Simulation summary

Cs₂Rb [Fmmm, #69], (010) surface, 7.5 Å film by DFT (PBEsol) (remark: doubtful) => density of states within about 0.2 eV of the Fermi level 1.173 states/eV per atom
RuNi [R3̄m, #166], (112̄0) surface, 6.5 Å film by DFT (PBEsol) => density of states within about 0.2 eV of the Fermi level 1.750 states/eV per atom
rhombohedral Bi, (101̄1) surface, 7.5 Å film by optB86b-vdW (remark: doubtful) => density of states within about 0.2 eV of the Fermi level 0.199 states/eV per atom
TaB, (110) film, about 11 Å thick, with Hf for the outermost Ta by DFT (PBE) => density of states within about 0.2 eV of the Fermi level 0.447 states/eV per atom
TaMoN₂ [P6₃/mmc, #194], (112̄0) surface, 5.8 Å film by rev-vdW-DF2 => density of states within about 0.2 eV of the Fermi level 0.416 states/eV per atom
η2-AlCu, (100) surface, 18.7 Å film by r2SCAN meta-GGA => density of states within about 0.2 eV of the Fermi level 0.232 states/eV per atom
TiCoNiAl [P4mm, #99], (110) surface, 8.3 Å film by DFT-LDA => density of states within about 0.2 eV of the Fermi level 0.742 states/eV per atom
ScTaC₂ [R3̄m, #166], (112̄0) surface, 7.9 Å film by r2SCAN+SOC => density of states within about 0.2 eV of the Fermi level 0.290 states/eV per atom
TiSnS₄ [Cm, #8], ultrathin sheet, 2 layers by DFT-LDA (remark: doubtful) => density of states within about 0.2 eV of the Fermi level 0.183 states/eV per atom
TiO, thin (101̄1)-oriented layer, about 7 Å thick, with S for the outermost O by DFT (PBEsol) => density of states within about 0.2 eV of the Fermi level 0.697 states/eV per atom
CoNiSi4 [I41/amd], (110) surface, 3.8 Å film by DFT-LDA => density of states within about 0.2 eV of the Fermi level 0.501 states/eV per atom
ordered W₀.₆Mo₀.₄ [I4/mmm, #139] by r2SCAN meta-GGA => density of states within about 0.2 eV of the Fermi level 0.450 states/eV per atom
V, (110) film, about 11 Å thick, with W for the outermost V by DFT (PBE) => density of states within about 0.2 eV of the Fermi level 1.093 states/eV per atom
W2CoB2 [Immm], (100) surface, 9.5 Å film by DFT-LDA => density of states within about 0.2 eV of the Fermi level 0.476 states/eV per atom
rutile MoO₂, (001) surface, 5.4 Å film by r2SCAN+rVV10 => density of states within about 0.2 eV of the Fermi level 0.258 states/eV per atom
Ba₂TiNbS₆ [P3̄m1, #164], (101̄0) surface, 11.5 Å film by DFT (PBE) => density of states within about 0.2 eV of the Fermi level 0.106 states/eV per atom
Mg₂MnB₆ [C2/m, #12], (001) surface, 6.1 Å film by DFT (PBEsol) => density of states within about 0.2 eV of the Fermi level 0.392 states/eV per atom, spin polarisation near the Fermi level 36.94 %, largest spin moment on one atom 2.272 μB
C54-TiSi₂ by DFT (PBE) => density of states within about 0.2 eV of the Fermi level 0.374 states/eV per atom
LaCoO3 [R-3c] by DFT (PBEsol) (remark: doubtful) => density of states within about 0.2 eV of the Fermi level 0.473 states/eV per atom
Th3B2C3 [P2/m], (110) surface, 13.0 Å film by DFT (PBEsol) => density of states within about 0.2 eV of the Fermi level 0.371 states/eV per atom
Heusler VMn₂Al, (110) surface, 4.1 Å film by r2SCAN meta-GGA (remark: doubtful) => density of states within about 0.2 eV of the Fermi level 0.828 states/eV per atom, spin polarisation near the Fermi level -38.72 %, largest spin moment on one atom 3.415 μB
diamond cubic Sn, (110) surface, 18.8 Å film, hydrogen-capped by DFT-LDA (remark: doubtful) => density of states within about 0.2 eV of the Fermi level 0.029 states/eV per atom
TaVWSi₆ [I4mm, #107], (110) surface, 4.5 Å film by BLYP => density of states within about 0.2 eV of the Fermi level 0.650 states/eV per atom
FeCoB [Fmmm, #69], (110) surface, 7.1 Å film by DFT (PBEsol) => density of states within about 0.2 eV of the Fermi level 0.758 states/eV per atom, spin polarisation near the Fermi level -32.92 %, largest spin moment on one atom 2.522 μB
TiFe [Pm-3m], (110) surface, 10.3 Å film by r2SCAN meta-GGA (remark: doubtful) => density of states within about 0.2 eV of the Fermi level 0.673 states/eV per atom
TiNbO₄ [Cmmm, #65], (010) surface, 10.1 Å film by DFT (PBEsol) => density of states within about 0.2 eV of the Fermi level 0.564 states/eV per atom
OsRuB4 [Pmm2] by DFT (PBE) => density of states within about 0.2 eV of the Fermi level 0.213 states/eV per atom
Hf₂Cd [I4/mmm, #139], (001) surface, 20.6 Å film by DFT-LDA => density of states within about 0.2 eV of the Fermi level 1.021 states/eV per atom
NbCrGe [P-62m] by DFT (PBEsol) => density of states within about 0.2 eV of the Fermi level 0.562 states/eV per atom
NiSi [Pmmn, #59], (110) surface, 11.0 Å film by r2SCAN meta-GGA => density of states within about 0.2 eV of the Fermi level 0.211 states/eV per atom
TiCoCuAl [P4mm, #99] by DFT (PBEsol) => density of states within about 0.2 eV of the Fermi level 0.697 states/eV per atom, mean Fermi velocity 3.015 10⁵ m/s
rock-salt ZrC, (110) surface, 6.6 Å film by DFT (PBEsol) => density of states within about 0.2 eV of the Fermi level 0.249 states/eV per atom